DFT results

compound	space group	system	method	remark	result
nitrogen in-diffusion at Cu(100)	-	the most weakly bound atom of an adsorbed layer of 5.1 N atoms/nm² (3 per cell), with the others left on the surface, from its most stable site on the surface to that up to 2.15 Å deep	r2SCAN+rVV10 + harmonic transition-state theory on rescaled rev-vdW-DF2 geometries and vibrations	not checked against measurements; metastable, as a structure with two adatoms bonded lies lower	base-10 logarithm of the rate constant in s⁻¹ at 200 °C -2.7; base-10 logarithm of the rate constant in s⁻¹ at 300 °C 0.0; base-10 logarithm of the rate constant in s⁻¹ at 400 °C 1.9
Ru(0001), with a quarter layer of O in hcp hollows (2×2)	-	C atom (bonded to H, 2 C and Hf; one of 5 alike) of intact adsorbed HfCp(NMe2)3, coverage 0.99 per nm²	RPBE ΔSCF on r2SCAN+rVV10 geometries	not checked against measurements	core-level C 1s binding-energy shift (relative to C bonded to H, 2 C and Hf in gaseous HfCp(NMe2)3, after adding the adsorbate-free surface's work function) -0.25 eV
IrSi	Pnma	suspended 1.33 nm diameter [010]-oriented nanowire, 32 atoms per repeat, as Ir16Si16, 300 K, current along the wire	RPBE on rescaled r2SCAN geometries	not checked against measurements	ballistic conductance G_b with E_F shifted by -0.2 eV 10.4 G₀; ballistic conductance G_b with E_F shifted by -0.1 eV 10.9 G₀; ballistic conductance G_b with E_F shifted by +0.1 eV 11.9 G₀; ballistic conductance G_b with E_F shifted by +0.2 eV 11.4 G₀
SiHCl3 adsorbed on CsCl-type RuSi(110), Ru/Si termination, Cl precoverage 7.2 nm⁻²	-	0.97 nm² cell	optB88-vdW//rev-vdW-DF2	the same calculation in rev-vdW-DF2 missed its lab check on clean surfaces	surface binding energy of the adsorbate, E_b (negative if bound) -0.52 eV
In-Ga-Zn oxide (amorphous, 2:3:1 metal atomic ratio)	-	In atom (bonded to 6 O at 2.07 to 2.40 Å), defect-free, quenched sample 3	HSE06 on r2SCAN geometries	such values missed their lab check, which had only other elements; a learned potential made the glass	C_Q (e²qQ/h) of ¹¹⁵In -266 MHz
ZnO	-	Ag-vacancy pair (AgZn–VO), charge 0, spin 1/2, about Cs symmetry, nucleus: O with 4 Zn at 1.95 to 1.99 Å, 3.49 Å from the atom with the most spin, mean of 2 alike	r2SCAN on HSE06 geometries	this charge is never the stable one	¹⁷O quadrupole coupling constant -0.65 MHz; Voronoi spin population of the atom 0.032 electrons
In-Ga-Zn oxide (amorphous, 1:2:1 metal atomic ratio)	-	O atom (neighbours Ga at 1.88 Å (which has 4 O), Zn at 2.00 Å (4 O), Zn at 2.06 Å (4 O), In at 2.37 Å (7 O)), defect-free, quenched sample 5	HSE06 ΔSCF on r2SCAN geometries	not checked against measurements; a learned potential made the glass	O 1s core-level shift (CLS) from the mean O binding energy in the pristine film -0.33 eV
gas-phase oxidative-addition pathway from Rh(CH2CHCH2)(CO)2 + H2S to RhH(CH2CHCH2)(SH)(CO)2	-	-	PW6B95-D3(BJ)//ωB97X-D3(BJ)	the same calculation in ωB97M-V missed its lab check on activation energies	enthalpy of the singlet transition state relative to the separated reactants at 298 K 68.0 kJ/mol